DFT results

With r²SCAN, we obtain for trigonal NaLiSO4 a heat of formation of -2.01 eV/atom.
With GGA-PBE, we obtain for RbNaFe2O4 (P21) a heat of formation of -1.49 eV/atom.
Calculations on GeC4F4 (P21212) with r²SCAN+rVV10 yield a heat of formation of -1.39 eV/atom.
Calculations on Li3ZnH5 (I4/mcm) with r²SCAN yield a heat of formation of -0.23 eV/atom.